compound	symmetry	system	theory	Ta Bader charge [e]	μ(Ta) [μB]	V_rel [Å^3]	d_min(Ta-Al) [Å]	d_min(Ta-Os) [Å]
OsAl	Pm-3m	Ta on Os's site	r2SCAN	0.88	0	6.4	2.74	2.87